Computed values

amorphous SiO2 with 4.1 OH/nm², reaction [CHO2]* + HfCp(NMe2)3 → NMe2* + [CHO2]Hf(C5H5)(NMe2)2 (HfCp(NMe2)3 = (cyclopentadienyl)tris(dimethylamido)hafnium) at a full inhibitor layer of HCOOH (bound by HCOOH + OH* → CHO2* + H2O; 4.1 per nm²), less one molecule per cell,, 1.45 nm² cell, gas at 10 Pa
functional: transition-state theory on rev-vdW-DF2//r2SCAN+rVV10
remark: not checked against measurements; from a constrained structure, not a true saddle; one patch of a glass that a learned potential made; the separated products may be too high; the slab has a lower form; with estimated vibrations
log10 of the site-normalised net rate (s⁻¹) at 150 °C, parallel reactions not considered: -5.7
log10 of the site-normalised net rate (s⁻¹) at 250 °C, parallel reactions not considered: -5.6
log10 of the site-normalised net rate (s⁻¹) at 350 °C, parallel reactions not considered: -5.5

a-Si3N4 surface bearing 4.3 NH2 groups and 4.3 NH groups per nm², reaction C2H3O2* + H2O → AcOH + OH* at a full inhibitor layer of acetic acid (bound by AcOH + NH2* → C2H3O2* + NH3; 4.3 per nm²), 1.16 nm² cell, gas at 10 Pa
functional: transition-state theory on HSE06-D3(BJ)//r2SCAN+rVV10
remark: r2SCAN+rVV10 missed its lab check on layers' densities and losses; its edge-sharing tetrahedra may be unusually reactive; one patch of a glass that a learned potential made; the loss may only thin the layer; the saddle covers only part of the step; the slab has a lower form; the top comes before the co-reactant splits
log10 of the site-normalised net rate (s⁻¹) at 150 °C, parallel reactions not considered: -6.0
log10 of the site-normalised net rate (s⁻¹) at 250 °C, parallel reactions not considered: -4.9
log10 of the site-normalised net rate (s⁻¹) at 350 °C, parallel reactions not considered: -4.1
log10 of the site-normalised net rate (s⁻¹) at 450 °C, parallel reactions not considered: -3.6